## pristine TiN(100) surface, reaction WF5* → WF4* + F* (further dissociation; following WF6 → WF5* + F*; the grafted W is bonded to one N of the surface), 1.16 nm² slab cell
rev-vdW-DF2//r2SCAN+rVV10 results
remark: not checked against measurements; its electronic state is in doubt
activation energy: 1.28 eV
barrier for the reverse reaction: 0.82 eV

## (101) surface of α-cristobalite SiO$_2$ with 4.9 Q³ silanols per nm², reaction O-H* + SiMe2(OMe)2 → O-SiMe2(OMe)* + MeOH (first ligand exchange), periodic cell with a 1.63 nm² cross section
rev-vdW-DF2//r2SCAN+rVV10 results
remark: r2SCAN+rVV10 missed its lab check on barriers; a higher saddle may lie on the way
E$_a$ (from the adsorbed state): 1.11 eV
transition-state energy relative to the separated reactants: 0.19 eV
activation barrier for the reverse reaction, starting from the adsorbed products: 1.27 eV

## β-ZrF$_4$(100) slab, ligand transfer F* + SiBr4 → Br* + SiFBr3, which hands Br to a top Zr atom (originally bonded to 6 F), lateral cell area of 1.54 nm²
HSE06-D3(BJ)//r2SCAN+rVV10 results
remark: r2SCAN+rVV10 missed its lab check on barriers
intrinsic activation energy (relative to the adsorbed reactant): 0.84 eV
transition-state energy relative to the separated reactants: 0.22 eV
reverse activation barrier relative to the adsorbed products: 0.91 eV
effective barrier including desorption, defined as the largest rise from any state to a later state: 0.84 eV

## bare bixbyite In$_2$O$_3$(111) surface, ligand transfer O* + SOBr2 → O-SOBr* + Br*, which hands Br to a top In atom (originally bonded to 5 O), lateral cell area of 1.78 nm²
rev-vdW-DF2//r2SCAN+rVV10 results
remark: not checked against measurements; the barrier may be largely the molecule's release from another site
intrinsic activation energy (relative to the adsorbed reactant): 0.48 eV
transition-state energy relative to the separated reactants: -0.42 eV
reverse activation barrier, E$_a$,rev: 0.82 eV

## H-terminated Si(100)-(2×1), one H per dimer atom, etch step (*Si)2(*SiH)SiH + H2O(g) + H2O(g) → (*Si)2SiH(OH) + *SiH2 + H2O(g) (H2O breaking the Si-Si dimer bond, with a second H2O as the proton's relay), lateral cell area of 1.18 nm²
HSE06-D3(BJ)//r2SCAN+rVV10 results
remark: r2SCAN+rVV10 missed its lab check on barriers
intrinsic activation energy (relative to the adsorbed reactant): 1.23 eV
effective barrier including desorption, defined as the largest rise from any state to a later state: 1.23 eV

## hydroxylated α-Al$_2$O$_3$(0001) (15.3 bridging OH nm⁻²), reaction O-H* + Ta(NtBu)(NMe2)3 → O-Ta(NtBu)(NMe2)2* + HNMe2 (first ligand exchange), periodic cell with a 1.37 nm² cross section
RPBE//r2SCAN+rVV10 results
remark: r2SCAN+rVV10 missed its lab check on barriers; a lower path may exist
E$_a$ (from the adsorbed state): 0.78 eV
transition-state energy relative to the separated reactants: 1.98 eV
activation barrier for the reverse reaction, starting from the adsorbed products: 0.08 eV

## clean InAs(110), reaction PH3(g) → PH2* + H* (dissociative adsorption; PH2 goes to the In atom and H to the As atom) at two bonded surface atoms (bare In and bare As), 1.57 nm² cell
RPBE//r2SCAN+rVV10 results
remark: r2SCAN+rVV10 missed its lab check on barriers
activation barrier from the adsorbed state: 1.36 eV
transition-state energy relative to the separated reactants: 1.21 eV
barrier for the reverse reaction: 1.16 eV

## 3/4-ML Cl-covered GaN(0001) (ML = one Cl per top Ga), ligand transfer Cl* + Hhfac → hfac* + HCl, which hands hfac to a top Ga atom (originally bonded to 3 N and 2 Cl), lateral cell area of 1.05 nm²
r2SCAN+rVV10 results
remark: this method missed its lab check on barriers; a higher saddle may lie on the way; a lower path may exist; the polar slab has an unscreened field
intrinsic activation energy (relative to the adsorbed reactant): 1.21 eV
transition-state energy relative to the separated reactants: 0.72 eV

## clean GaAs(111)A-2×2, reaction PH3(g) → PH2* + H* (dissociative adsorption; PH2 goes to the Ga atom and H to the As atom) at two bonded surface atoms (bare Ga and bare As), 1.66 nm² cell
HSE06-D3(BJ)//r2SCAN+rVV10 results
remark: r2SCAN+rVV10 missed its lab check on barriers
activation barrier from the adsorbed state: 1.26 eV
transition-state energy relative to the separated reactants: 0.63 eV
barrier for the reverse reaction: 1.04 eV

## H-terminated Ge(111) (one H per surface Ge atom), etch step (*Ge)SiH3 + HF(g) + H2O(g) → *GeH + H2O(g) + SiH3F(g) (HF breaking the last Si-Ge back bond, with H2O as the proton's relay), periodic slab with a lateral area of 1.25 nm²
HSE06-D3(BJ)//r2SCAN+rVV10 results
remark: r2SCAN+rVV10 missed its lab check on barriers
energy barrier from the adsorbed reactants to the transition state: 1.08 eV
transition-state energy relative to the separated reactants: 0.43 eV
E$_a$,rev (from adsorbed products): 1.51 eV

## otherwise H-covered InN(0001), reaction B(C2H5)3(g) + NH2* → NH(B(C2H5)2)* + C2H6(g) (exchange with a surface group; the two bonds swap partners) at a surface In atom, H on three top atoms in four, a neighbouring In bears H, 1.30 nm² cell
RPBE//r2SCAN+rVV10 results
remark: not checked against measurements; the surface rearranged as it relaxed
activation energy from an intermediate: 1.36 eV
transition-state energy relative to the separated reactants: 0.81 eV
E$_a$,rev (from adsorbed products): 1.10 eV

## otherwise H-covered 2×1 surface of 3C-SiC(001), reaction H(g) + NH2* → NH* + H2(g) (abstraction by a radical) at a surface Si atom, H on an adjacent Si, 1.52 nm² surface cell
rev-vdW-DF2//r2SCAN+rVV10 results
remark: r2SCAN+rVV10 missed its lab check on barriers; an electron probably moves on adsorption; the surface has already gained unpaired spins
activation barrier from the adsorbed state: 0.98 eV

## amorphous AlOF, ligand transfer F* + Ga(NMe2)3 → NMe2* + GaF(NMe2)2, which hands NMe2 to a top Al atom (originally bonded to 4 F and 2 O), lateral cell area of 1.39 nm²
r2SCAN+rVV10 results
remark: this method missed its lab check on barriers; a higher saddle may lie on the way; a lower path may exist; one site of one small amorphous model; the barrier may be largely the molecule's release from another site; the starting site has a lower form
intrinsic activation energy (relative to the adsorbed reactant): 3.41 eV
transition-state energy relative to the separated reactants: -0.06 eV
reverse activation barrier relative to the adsorbed products: 2.04 eV
effective barrier including desorption, defined as the largest rise from any state to a later state: 3.49 eV

## amorphous SnO2, reaction Sn-O + H2O → Sn-OH + H-O of one molecule with one Sn-O bond, at one 1.93 Å bond picked for a low transition state, with the attacked Sn bonded to 5 O, and the leaving O to 2 Sn at an angle of 128° to the bond
r2SCAN+rVV10 results
remark: barely checked against measurements; a learned potential made the glass; probably about 0.2 eV too low, to judge by coupled cluster on molecules; the search is unsure in glasses with a metal; next to no barrier is left with zero-point energy; the attacked bond doesn't fully break
activation energy relative to the molecule's lowest-energy state next to the bond: 0.01 eV

## amorphous H$_{12}$Si$_{108}$ (a-Si:H, 10 at.% H), reaction Si-H + H2S → Si-SH + H2 of one molecule with one Si-H bond, one 1.49 Å bond taken as representative, with the attacked Si bonded to 2 H and 2 Si and the leaving H bonded to 1 Si
rev-vdW-DF2 on r2SCAN+rVV10 geometries results
remark: barely checked against measurements; a learned potential made the glass; probably about 0.2 eV too low, to judge by coupled cluster on molecules
activation energy relative to the molecule's lowest-energy state next to the bond: 1.38 eV

## GaAs(110) clean surface, reaction AsH3(g) → AsH2* + H* (dissociative adsorption; AsH2 goes to the In atom and H to the As atom) at two bonded surface atoms (bare In and bare As), 1.35 nm² slab cell
ωB97M-V//r2SCAN+rVV10 results
remark: r2SCAN+rVV10 missed its lab check on barriers
activation barrier from the adsorbed state: 1.60 eV
transition-state energy relative to the separated reactants: 0.93 eV
barrier for the reverse reaction: 1.65 eV

## Ge-terminated Si(001)-(2×1), clean apart from the reaction site, with Ge as the top atomic layer, reaction SiHCl* → SiH* + Cl* (decomposition of an adsorbed fragment; the group's Cl moves to a surface Ge atom that is three or more bonds from its site) bridging neighbouring atoms of two dimers in one row (Ge and Ge), 2.36 nm² slab cell
rev-vdW-DF2//r2SCAN+rVV10 results
remark: r2SCAN+rVV10 missed its lab check on barriers; the reference surface relaxed to a lower form
activation energy: 0.87 eV

## a-TiSi$_2$O$_6$, reaction Si-O + NH3 → Si-NH2 + H-O of one molecule with one Si-O bond, scission of one typical 1.6 Å bond, first shell of attacked Si: 4 O, of departing O: 1 Si + 2 Ti, O-centered angles involving this bond 100° and 151°
r2SCAN+rVV10 results
remark: barely checked against measurements; a learned potential made the glass; other bonds change too; probably about 0.2 eV too low, to judge by coupled cluster on molecules; the search is unsure in glasses with a metal; includes the molecule's move from another atom, where it may react more easily; the attacked bond doesn't fully break
activation energy relative to the molecule's lowest-energy state next to the bond: 2.13 eV

## β-Si$_3$N$_4$(0001) with NH$_2$ and NH coverages of 6.0 and 6.0 nm⁻², etch step (*N)2(*NH)SiF + HF(g) + H2O(g) → (*N)2SiF2···*NH2 + H2O(g) (HF adding across the Si-N back bond (to *NH), with H2O as the proton's relay; biaxially strained by -4%), periodic slab with a lateral area of 1.38 nm²
r2SCAN+rVV10 results
remark: this method missed its lab check on barriers; other bonds change too
energy barrier from the adsorbed reactants to the transition state: 1.45 eV
transition-state energy relative to the separated reactants: -0.01 eV
ΔE‡_rev (from an intermediate): 0.83 eV
overall reaction barrier, taken as the greatest climb from any state to a later one on the energy profile including desorption: 1.68 eV

## bare Cu(111), reaction SiCl4 → SiCl3* + Cl* (dissociative adsorption), 0.88 nm² cell
r2SCAN+rVV10 results
remark: this method missed its lab check on barriers
activation barrier from the adsorbed state: 0.78 eV
transition-state energy relative to the separated reactants: 0.29 eV
barrier for the reverse reaction: 1.77 eV
overall barrier height, largest energy difference between any state and a later, higher one: 0.78 eV

## bare W(110), reaction AlMe* → Al* + Me* (further dissociation; following AlMe3 → AlMe2* + Me* and then AlMe2* → AlMe* + Me*; the grafted Al is bonded to four W of the surface), 1.13 nm² cell
rev-vdW-DF2//r2SCAN+rVV10 results
remark: not checked against measurements
activation energy: 0.72 eV
barrier for the reverse reaction: 0.14 eV

## amorphous Si$_2$N$_2$O with NH$_2$, OH and NH surface densities of 1.7, 3.4 and 3.4 nm⁻², respectively, etch step (*N)(*O)2Si(NH2) + HF(g) + HF(g) → (*N)(*O)2SiF + HF(g) + NH3(g) (HF replacing NH2, with a second HF as the proton's relay), fourfold-coordinated Si, initially 1.63/1.64 Å from its O neighbors and 1.71/1.72 Å from its N neighbors, 1.71 Å bond dissociates, 1.18 nm² simulation cell
rev-vdW-DF2//r2SCAN+rVV10 results
remark: r2SCAN+rVV10 missed its lab check on barriers; a higher saddle may lie on the way; its edge-sharing tetrahedra may be unusually reactive; one patch of a glass that a learned potential made; one site of one small amorphous model; the saddle covers only a later part of the step; the surface is metastable, as it has a lower form
energy barrier from the adsorbed reactants to the transition state: 0.40 eV
transition-state energy relative to the separated reactants: -1.32 eV
overall reaction barrier, taken as the greatest climb from any state to a later one on the energy profile including desorption: 1.08 eV

## hydroxylated m-ZrO$_2$(001) surface with 7.5 nm⁻² of bridging OH, reaction O-Ta(NMe2)4* + H2O → O-Ta(NMe2)3(OH)* + HNMe2 (co-reactant's ligand exchange; following O-H* + Ta(NMe2)5 → O-Ta(NMe2)4* + HNMe2; the grafted Ta is bonded to two O of the surface), periodic cell with a 1.07 nm² cross section
rev-vdW-DF2//r2SCAN+rVV10 results
remark: r2SCAN+rVV10 missed its lab check on barriers; a higher saddle may lie on the way; the barrier may be largely the molecule's release from another site; the saddle covers only a later part of the step
E$_a$ (from the adsorbed state): 0.78 eV
transition-state energy relative to the separated reactants: 0.15 eV

## LaF$_3$(0001) surface, ligand transfer F* + SiHCl3 → Cl* + SiHFCl2, which hands Cl to a top La atom (originally bonded to 9 F), lateral cell area of 1.33 nm²
r2SCAN+rVV10 results
remark: this method missed its lab check on barriers; a higher saddle may lie on the way; other bonds change too
intrinsic activation energy (relative to the adsorbed reactant): 0.22 eV
transition-state energy relative to the separated reactants: -0.54 eV
reverse activation barrier relative to the adsorbed products: 0.61 eV

## SnF$_4$(001) surface, ligand transfer F* + BCl3 → Cl* + BFCl2, which hands Cl to a top Sn atom (originally bonded to 6 F; already with 2 Cl in place of as many F), lateral cell area of 1.65 nm²
ωB97M-V//r2SCAN+rVV10 results
remark: r2SCAN+rVV10 missed its lab check on barriers
intrinsic activation energy (relative to the adsorbed reactant): 0.58 eV
transition-state energy relative to the separated reactants: 0.26 eV
reverse activation barrier relative to the adsorbed products: 0.08 eV

## a-LaAlO$_3$, reaction Al-O + H2 → Al-H + H-O of one molecule with one Al-O bond, one reaction site chosen for a low transition state: 1.76 Å bond, attacked Al 4-fold coordinated by O, leaving O linked to 1 Al and 3 La, making angles of 84°, 123° and 131° with the bond
r2SCAN+rVV10 results
remark: barely checked against measurements; a learned potential made the glass; other bonds change too; probably about 0.2 eV too low, to judge by coupled cluster on molecules; the search is unsure in glasses with a metal; includes the molecule's move from another atom, where it may react more easily; the attacked bond doesn't fully break; a higher saddle may lie on the way
activation energy relative to the molecule's lowest-energy state next to the bond: 0.85 eV

## otherwise H-passivated C(110) diamond surface, reaction H(g) + F* → HF(g) (abstraction by a radical) at a surface C atom, H on an adjacent C, 1.07 nm² surface cell
r2SCAN+rVV10 results
remark: this method missed its lab check on barriers
activation barrier from the adsorbed state: 0.65 eV
transition-state energy relative to the separated reactants: 0.57 eV
E$_a$,rev (from adsorbed products): 1.83 eV
energetic span of the reaction path, desorption included (largest rise from any state to a later one): 0.65 eV

## GaSb(110) clean surface, reaction Ga(CH3)3(g) → Ga(CH3)2* + CH3* (dissociative adsorption; Ga(CH3)2 goes to the Sb atom and CH3 to the Ga atom) at two bonded surface atoms (bare Ga and bare Sb), 1.58 nm² slab cell
RPBE//r2SCAN+rVV10 results
remark: r2SCAN+rVV10 missed its lab check on barriers
activation barrier from the adsorbed state: 0.30 eV
transition-state energy relative to the separated reactants: 0.49 eV
barrier for the reverse reaction: 0.53 eV
overall barrier height, largest energy difference between any state and a later, higher one: 0.49 eV

## MgCl$_2$(10-14) surface, ligand transfer Cl* + BBr3 → Br* + BClBr2, which hands Br to a top Mg atom (originally bonded to 5 Cl), lateral cell area of 1.56 nm²
r2SCAN+rVV10 results
remark: this method missed its lab check on barriers; a lower path may exist; the saddle may be that of another motion
intrinsic activation energy (relative to the adsorbed reactant): 1.34 eV
transition-state energy relative to the separated reactants: 0.67 eV
backward barrier from an intermediate: 1.26 eV
effective barrier including desorption, defined as the largest rise from any state to a later state: 1.34 eV

## clean (0001) surface of Co, reaction BH3 → BH2* + H* (dissociative adsorption), 0.84 nm² slab cell
RPBE//r2SCAN+rVV10 results
remark: r2SCAN+rVV10 missed its lab check on barriers
activation barrier from the adsorbed state: 0.25 eV
transition-state energy relative to the separated reactants: -1.38 eV
barrier for the reverse reaction: 0.19 eV

## amorphous HfOF$_2$, ligand transfer F* + SiCl2(CH3)2 → Cl* + SiFCl(CH3)2, which hands Cl to a top Hf atom (originally bonded to 6 F), lateral cell area of 1.39 nm²
HSE06-D3(BJ)//r2SCAN+rVV10 results
remark: r2SCAN+rVV10 missed its lab check on barriers; one site of one small amorphous model; the barrier may be largely the molecule's release from another site
intrinsic activation energy (relative to the adsorbed reactant): 1.06 eV
transition-state energy relative to the separated reactants: 0.15 eV
reverse activation barrier relative to the adsorbed products: 0.90 eV

## a-InGaZnO$_4$ at a surface coverage of 6.9 OH/nm², reaction O-H* + InEt3 → O-InEt2* + C2H6 (first ligand exchange), periodic cell with a 1.16 nm² cross section
HSE06-D3(BJ)//r2SCAN+rVV10 results
remark: r2SCAN+rVV10 missed its lab check on barriers; one patch of a glass that a learned potential made
E$_a$ (from the adsorbed state): 0.48 eV
transition-state energy relative to the separated reactants: -1.09 eV
activation barrier for the reverse reaction, starting from the adsorbed products: 1.61 eV
overall barrier for reaction and desorption, taken as the largest uphill energy difference from any earlier to any later state: 0.48 eV